Calculated properties

Crystal & Method & Remark & Thermodynamic threshold energy at 0 K [eV] \\
\hline
dissociative electron attachment to gas-phase NClBr2 giving NBr2⁻ (a weakly bound complex of fragments) + Cl & ωB97M-V//ωB97X-D3(BJ) & not checked against measurements & -0.67 \\